formula  space group  case  functional  result
CdAlSbS  R3m  -  DFT (r2SCAN)  mean electron effective mass 0.16 m_e
AgAlO2 (silver aluminum oxide)  Pna2_1  -2.4% (001) biaxial strain  DFT (r2SCAN)  static dielectric constant 8.6